DFT results

1. CaMgP₂Se₆ (#146), two-dimensional (2D) nanosheet, 1 ML: r2SCAN+D3(BJ) hole mass (harmonic mean over directions) 0.817 m_e
2. Ca2MnI6 (R-3): LDA (remark: doubtful) hole mass (harmonic mean over directions) 2.887 m_e
3. Ba₂Mg₃O₆Sr (#5): mBEEF (remark: doubtful) hole mass (harmonic mean over directions) 3.508 m_e
4. 2H-S₂W (#194), two-dimensional (2D) nanosheet, 4 ML: rev-vdW-DF2 hole mass (harmonic mean over directions) 0.722 m_e
5. AgCs₂CuO₂ (#69): r2SCAN+D3(BJ) (remark: doubtful) hole mass (harmonic mean over directions) 3.225 m_e
6. ordered MoS₁.₅Te₀.₅ (#12): r2SCAN+D3(BJ)-ATM hole mass (harmonic mean over directions) 1.040 m_e
7. ordered Mg₀.₅Zn₀.₅CN₂ (#10): GGA-PBEsol (remark: doubtful) hole mass (harmonic mean over directions) 0.774 m_e
8. Na₂NiSe₂ (#36): GGA-PBEsol hole mass (harmonic mean over directions) 1.817 m_e, shear modulus (Hill average) 15.11 GPa, Young's modulus (Hill average) 39.95 GPa, highest zone-centre vibration of the computed cell 292.8 cm⁻¹, Poisson's ratio (Hill average) 0.323, longitudinal speed of sound in a polycrystal 3.719 km/s
9. CN₂Zn (#166): LDA (remark: doubtful) hole mass (harmonic mean over directions) 0.900 m_e
10. AgCd₂GaSe₄ (#121): GGA-PBEsol hole mass (harmonic mean over directions) 0.121 m_e, shear modulus (Hill average) 16.95 GPa, Young's modulus (Hill average) 46.17 GPa, elastic constant C11 70.47 GPa, elastic constant C12 49.52 GPa
11. Zn8Se4TeS3 (R3m): r²SCAN hole mass (harmonic mean over directions) 0.318 m_e, energy of mixing from Zn2SeTe and Zn2SeS in the R3m structure 14.25 meV/atom
12. KAg3ZrS4 (P-43m): GGA-PBEsol hole mass (harmonic mean over directions) 0.746 m_e, shear modulus (Hill average) 7.78 GPa, Young's modulus (Hill average) 21.89 GPa, elastic constant C11 65.13 GPa, elastic constant C12 26.00 GPa, elastic constant C44 3.72 GPa